DFT results

## NeWI₃ in P6̄, hexagonal
r2SCAN+rVV10 results
magnetization M: 0.00 Bohr magnetons per atom

## NiCo₃LaB₄ in P2, monoclinic
PBE results
magnetization M: 0.00 Bohr magnetons per atom

## BiPd₂Y₅ in I4/mcm, tetragonal
r2SCAN results
magnetization M: 0.00 Bohr magnetons per atom

## Co₇Mn₆ in R3̄m, rhombohedral
PBE results
magnetization M: 0.00 Bohr magnetons per atom

## Rh₂MgU in Fm3̄m, cubic
r2SCAN results
magnetization M: 0.56 Bohr magnetons per atom

## Ru₇U₄As₆ in Im3̄m, cubic
r2SCAN results
magnetization M: 0.00 Bohr magnetons per atom

## AlNiB in Cmcm, orthorhombic
PBE results
magnetization M: 0.00 Bohr magnetons per atom

## AuBaF in Pnma, orthorhombic
r2SCAN results
magnetization M: 0.00 Bohr magnetons per atom

## Os4Pd2P3 in I4/mmm
r2SCAN results
magnetization M: 0.00 Bohr magnetons per atom

## AgIO3 in R-3
r2SCAN results
magnetization M: 0.00 Bohr magnetons per atom

## Mn₂CsP₂ in I4/mmm, tetragonal
r2SCAN results
magnetization M: 0.00 Bohr magnetons per atom

## pyrochlore Y2Hf2O7 in Fd-3m
r2SCAN results
magnetization M: 0.00 Bohr magnetons per atom

## Bi2OS2 in P4/nmm
r2SCAN+D4 results
magnetization M: 0.00 Bohr magnetons per atom

## AgYO₂ in R3̄m, rhombohedral
r2SCANh results
magnetization M: 0.00 Bohr magnetons per atom

## CsFe2Cl7 in I4/mmm
r2SCAN+U+rVV10 results
magnetization M: 0.00 Bohr magnetons per atom

## Fe₃SbAs₂O₁₂ in P2/c, monoclinic
r2SCAN+U results
magnetization M: 0.00 Bohr magnetons per atom

## ZnO₂C₂N₂ in P3̄m1, trigonal
r2SCAN+rVV10 results
magnetization M: 0.00 Bohr magnetons per atom

## SnP₂S₆ in R3, rhombohedral
r2SCAN results
magnetization M: 0.00 Bohr magnetons per atom

## cadmium sulfide in R3m, rhombohedral
PBE results
magnetization M: 0.00 Bohr magnetons per atom

## Mg₅TbLi in I4̄m2, tetragonal
r2SCAN results
remark: 4f moments left out
magnetization M: 0.00 Bohr magnetons per atom

## rutile-type palladium(II) fluoride
PBE results
magnetization M: 0.00 Bohr magnetons per atom

## ordered Sr₀.₅Ca₁.₅SiO₄ in P3̄m1, trigonal
r2SCAN results
magnetization M: 0.00 Bohr magnetons per atom

## CsNdTa2O7 in P4/mmm
r2SCAN results
remark: 4f moments left out
magnetization M: 0.00 Bohr magnetons per atom

## RhSrGe in Pnma, orthorhombic
r2SCAN results
magnetization M: 0.00 Bohr magnetons per atom

## GaLiSeS in Pna2₁, orthorhombic
HSE06 results
magnetization M: 0.00 Bohr magnetons per atom

## molybdenum mononitride in Pnma, orthorhombic
r2SCAN results
magnetization M: 0.00 Bohr magnetons per atom

## NaFeC₃N₃ in R3̄m, rhombohedral
PBE results
magnetization M: 0.00 Bohr magnetons per atom

## lutetium cobaltite perovskite in Pnma, orthorhombic
r2SCAN results
magnetization M: 0.00 Bohr magnetons per atom

## ZrCrF₆ in P1̄, triclinic
r2SCAN+U results
magnetization M: 0.00 Bohr magnetons per atom

## Bi₂Ni₃S₂ in F222, orthorhombic
r2SCAN results
magnetization M: 0.00 Bohr magnetons per atom

## Zn₁₁Y₃ in Immm, orthorhombic
r2SCAN results
magnetization M: 0.00 Bohr magnetons per atom

## CaB₂C₄ in Amm2, orthorhombic
r2SCAN results
magnetization M: 0.00 Bohr magnetons per atom